Calculated properties

Crystal	Symmetry	Case	Functional	Remark	Result
SiTe2	Pa-3	+0.8% uniaxial strain along [111]	hybrid DFT (HSE06)	-	average volume per atom 25.4 Å³ per atom
In3GaAs2Sb2	Pm	-	DFT (r2SCAN)	doubtful: it includes the strain energy of another functional's geometry	formation energy -0.25 eV atom⁻¹
Mg5PbSSe5	R3	-	RS-DDH	-	calculated bandgap energy 2.57 eV
TiPt3Ag2	Cmmm	-	DFT-PBEsol	-	density of states within about 0.2 eV of the Fermi energy 0.430 states/eV per atom; modulus of rigidity (Hill average) 76.43 GPa; E_VRH 203.8 GPa; ν_VRH 0.333; polycrystalline longitudinal sound velocity 4.470 km s⁻¹; polycrystalline transverse sound velocity 2.235 km s⁻¹
Sn3Cd2SeTe4	R3m	-	DFT-PBEsol	-	density of states within about 0.2 eV of the Fermi energy 0.104 states/eV per atom
In2PdAu3Sn3	P3m1	-	hybrid DFT (HSE06)	-	average volume per atom 23.3 Å³ per atom
LaIn2BiSe4	P2/m	+1.2% biaxial strain in the (010) plane	DFT (r2SCAN)	-	strong-absorption onset (α = 10 μm⁻¹) 1.597 eV; reflectivity at 589 nm 43.94 %; n at 589 nm 4.413; k (589 nm) 1.480; n at 193 nm 0.898; k (193 nm) 1.828
Mo4IrRhCu2	P4/mmm	-1.5% biaxial strain in the (001) plane	DFT (LDA)	-	density of states within about 0.2 eV of the Fermi energy 1.072 states/eV per atom